Computed values

Q: What does r2SCAN+rVV10 give for the band of the symmetric N-C stretch of CH3 bonded to N (3 modes per cell) at the reacting site after the step Hf-O-H* + Hf(NMe2)4 → Hf-O-Hf(NMe2)3* + HNMe2 (earlier: HfCl4 binds at O-H and loses Cl as HCl, then H2O replaces the grafted group's Cl with OH, releasing HCl (three times)) on Q³ α-cristobalite SiO2(101) surface (4.9 SiOH nm⁻²) (1.6 nm² supercell) (remark: not checked against measurements; the product may have lower forms)?
A: The out-of-plane IR intensity per cell is 130 km/mol.